First-principles data

Task: estimate the r2SCAN molecular dynamics result for the recoil ejection of TiO from the surface of initially bare TiN(100), then modified (N replaced by 2 O: 8.4 per nm²) (kick along the outward normal to the group TiO as a whole with ligands that it shared with its neighbours, which has 1 Ti-N, 3 Ti-O and 2 O-Ti bonds to the surface and whose Ti lies 2.55 Å below the highest atom, 0.71 nm² cell at 0 K, one trajectory after a recoil of 12.57 eV).
Answer: rise of the TiO (at 99.55 fs) 3.54 Å, rise of the TiO (at 127.61 fs) 4.05 Å, rise of the TiO (at 155.68 fs) 4.51 Å and rise of the TiO (at 189.37 fs) 5.03 Å